First-principles data

When the potassium lithium indium oxide K₂Li₃InO₄ in P1̄, No. 2 (temperature: 300) is calculated with r2SCAN, the maximum directional lattice thermal conductivity at 300 K from the Boltzmann transport equation with r2SCAN is 1.98 W/m-K, the isotope-pure κ_ph at T = 300 K, averaged over directions (BTE, r2SCAN) is 1.63 W/m-K, the 4-phonon to total scattering rate ratio for heat-carrying modes (phonon BTE, r2SCAN, 300 K) is 19 % and the phonon mean free path at 50% cumulative lattice thermal conductivity at 300 K (BTE, r2SCAN) is 13.8 nm. When rhombohedral CuScO₂ (temperature: 300, grain: 20) is calculated with r2SCAN, the maximum directional lattice thermal conductivity at 300 K from the Boltzmann transport equation with r2SCAN is 30.46 W/m-K, the isotope-pure κ_ph at T = 300 K, averaged over directions (BTE, r2SCAN) is 23.60 W/m-K, the 4-phonon to total scattering rate ratio for heat-carrying modes (phonon BTE, r2SCAN, 300 K) is 17 % and the phonon mean free path at 50% cumulative lattice thermal conductivity at 300 K (BTE, r2SCAN) is 91.3 nm. When NaIrS2 in R-3m (temperature: 300) is calculated with r2SCAN, the maximum directional lattice thermal conductivity at 300 K from the Boltzmann transport equation with r2SCAN is 16.39 W/m-K, the isotope-pure κ_ph at T = 300 K, averaged over directions (BTE, r2SCAN) is 11.71 W/m-K, the 4-phonon to total scattering rate ratio for heat-carrying modes (phonon BTE, r2SCAN, 300 K) is 13 % and the phonon mean free path at 50% cumulative lattice thermal conductivity at 300 K (BTE, r2SCAN) is 54.9 nm. We ran r2SCAN on the strontium beryllium fluoride SrBeF₄ in P2₁/c, No. 14 (temperature: 300) and found that its maximum directional lattice thermal conductivity at 300 K from the Boltzmann transport equation with r2SCAN is 1.31 W/m-K, its isotope-pure κ_ph at T = 300 K, averaged over directions (BTE, r2SCAN) is 1.25 W/m-K, its 4-phonon to total scattering rate ratio for heat-carrying modes (phonon BTE, r2SCAN, 300 K) is 17 %, its phonon mean free path at 50% cumulative lattice thermal conductivity at 300 K (BTE, r2SCAN) is 4.4 nm, its aa component of the lattice thermal conductivity tensor at 300 K (BTE with r2SCAN force constants) is 1.28 W/m-K and its r2SCAN lattice thermal conductivity κ_L in the b direction at 300 K from the phonon Boltzmann equation is 1.23 W/m-K. We ran r2SCAN on perovskite CaSnO₃ (temperature: 300) and found that its maximum directional lattice thermal conductivity at 300 K from the Boltzmann transport equation with r2SCAN is 7.41 W/m-K, its isotope-pure κ_ph at T = 300 K, averaged over directions (BTE, r2SCAN) is 7.17 W/m-K, its 4-phonon to total scattering rate ratio for heat-carrying modes (phonon BTE, r2SCAN, 300 K) is 12 % and its phonon mean free path at 50% cumulative lattice thermal conductivity at 300 K (BTE, r2SCAN) is 40.7 nm. When RaV2N4 in I4/mmm (temperature: 300) is calculated with r2SCAN, the maximum directional lattice thermal conductivity at 300 K from the Boltzmann transport equation with r2SCAN is 7.09 W/m-K, the lattice thermal conductivity along the least conductive direction at 300 K (r2SCAN) is 2.69 W/m-K, the maximum-to-minimum directional phonon thermal conductivity ratio at 300 K from the r²SCAN functional is 2.6, the isotope-pure κ_ph at T = 300 K, averaged over directions (BTE, r2SCAN) is 5.63 W/m-K, the r2SCAN average phonon linewidth-to-frequency ratio at 300 K is 3.3 % and the proportion of κ_L due to wave-like phonon tunnelling at 300 K (Boltzmann equation, r2SCAN) is 5 %. We ran r2SCAN on CaZnNBr in Cmcm (temperature: 300) and found that its maximum directional lattice thermal conductivity at 300 K from the Boltzmann transport equation with r2SCAN is 11.05 W/m-K, its lattice thermal conductivity along the least conductive direction at 300 K (r2SCAN) is 3.17 W/m-K, its maximum-to-minimum directional phonon thermal conductivity ratio at 300 K from the r²SCAN functional is 3.5, its isotope-pure κ_ph at T = 300 K, averaged over directions (BTE, r2SCAN) is 7.11 W/m-K, its r2SCAN average phonon linewidth-to-frequency ratio at 300 K is 1.8 % and its proportion of κ_L due to wave-like phonon tunnelling at 300 K (Boltzmann equation, r2SCAN) is 2 %. We ran r2SCAN on Sm3Ga5HfO14 in P3 (temperature: 300) and found that its maximum directional lattice thermal conductivity at 300 K from the Boltzmann transport equation with r2SCAN is 1.77 W/m-K, its isotope-pure κ_ph at T = 300 K, averaged over directions (BTE, r2SCAN) is 1.39 W/m-K, its 4-phonon to total scattering rate ratio for heat-carrying modes (phonon BTE, r2SCAN, 300 K) is 17 %, its phonon mean free path at 50% cumulative lattice thermal conductivity at 300 K (BTE, r2SCAN) is 8.0 nm, its aa component of the lattice thermal conductivity tensor at 300 K (BTE with r2SCAN force constants) is 1.19 W/m-K and its r2SCAN lattice thermal conductivity κ_L in the b direction at 300 K from the phonon Boltzmann equation is 1.19 W/m-K.